Calculated properties

crystal, symmetry, functional, remark, hole mass (harmonic mean over directions) [m_e]
Ga2TiO5, C2/c, GGA-PBE, doubtful, 1.113